{"compound": "MgAu₂Bi", "space_group": "P4/mmm", "method": "BEEF-vdW", "remark": "doubtful: it includes the strain energy of another functional's geometry", "energy of formation [eV per atom]": -0.27}